Computed values

| Formula | Symmetry | System | Functional | Remark | ΔH$_{f}$ [eV atom⁻¹] | expt. |
|---|---|---|---|---|---|---|
| Ni1 Ru1 Si2 | P2$_{1}$ | - | PET-OMat-S+D3(BJ) (machine-learned potential) | - | -0.69 | - |
| NiCu | P4/nmm | - | GGA-PBEsol | - | 0.01 | - |
| Cr1 Pt1 Te2 | P$\bar{3}$m1 | - | WC | doubtful: it includes the strain energy of another functional's geometry | -0.01 | - |
| Al4 As1 P3 | Pm | - | DFT-LDA | - | -0.56 | - |
| Al8 Co3 Cu3 Ni2 | Pmm2 | - | GGA-PBEsol | - | -0.49 | - |
| S4 Sn1 Zr1 | C2/m | 2D form, number of layers: 1 | PET-MAD-S 1.6 (machine-learned potential) | doubtful: it includes the strain energy of another functional's geometry | -1.12 | - |
| Al2 As1 P1 | R3m | - | SevenNet-l3i5 (machine-learned potential) | - | -0.57 | - |
| Nb1 O8 Ti2 W1 | Cm | - | r²SCAN | - | -2.81 | - |
| chalcopyrite CdSiAs$_{2}$ | - | - | GGA-PBEsol | - | -0.10 | formation enthalpy -74.5 kJ/mol |
| YSc5N6 | P2/m | - | PET-MAD-S 1.6+D3(BJ) (machine-learned potential) | - | -2.24 | - |
| MgCd2Zn2Te5 | Imm2 | - | GGA-PBEsol | - | -0.45 | - |
| Al2 B1 P3 | Pm | - | SevenNet-0+D3(BJ) (machine-learned potential) | - | -0.34 | - |
| Ca1 Mg4 Y1 | P$\bar{6}$m2 | - | PET-MAD-S 1.6 (machine-learned potential) | - | -0.13 | - |
| Al1 Cu1 Te2 | P3m1 | - | GGA-PBE | - | -0.25 | - |
| Ag2 Ba2 Bi1 P1 | P$\bar{6}$m2 | - | GGA-PBEsol | - | -0.67 | - |
| Ge1 O8 Zr3 | P2/m | - | WC | doubtful: it includes the strain energy of another functional's geometry | -3.00 | - |
| C1 Ge1 Si3 Sn1 | Cm | - | GGA-PBE | - | 0.38 | - |
| Cd1 Hg1 S6 Zr2 | R32 | - | PET-MAD-S 1.6 (machine-learned potential) | - | -1.22 | - |
| Ge1 Hf2 O16 Si1 Ti4 | I222 | - | GGA-PBEsol | - | -3.01 | - |
| KAuS | Cmcm | - | GGA-PBEsol | - | -0.73 | - |
| WSiGe | Pmmn | - | r²SCAN | - | -0.07 | - |
| P1 Te3 Zn1 | C2/m | - | PBE+D3(BJ) | - | -0.01 | - |
| As2Se3 | P21/c | sheet, 1 layer | DFT-LDA | doubtful: it includes the strain energy of another functional's geometry | 0.03 | - |
| Al4 Cu1 Ru1 | I422 | - | r2SCAN+rVV10 | doubtful: it includes the strain energy of another functional's geometry | -0.31 | - |